Computed values

A gold–boron defect pair (Au_{Si}–B_{Si}) in Si (charge 0, spin 1, about C1 symmetry, nucleus: Si with 3 Si at 2.34 to 2.37 Å and 1 Au at 2.49 Å, 4.07 Å from the atom with the most spin) was studied in HSE06 (remark: the ground state is unsure), where its integrated spin magnetization in the atom's Voronoi volume equals 0.252 electrons, its s-projected spin magnetization within the atom's PAW sphere equals 0.016 electrons, its p-projected spin magnetization within the atom's PAW sphere equals 0.090 electrons and its d-orbital spin population in the atom's PAW sphere equals 0.003 electrons.